Calculated properties

intermetallic Mg₂ZrPd (F-43m) was studied in r²SCAN, where its solar-weighted absorptance of an optically thick sample equals 44 %, its light transmittance τ_v of a 10 nm layer equals 21 % and its mean ε2 over 800–2500 nm (interband only, no Drude term) equals 34.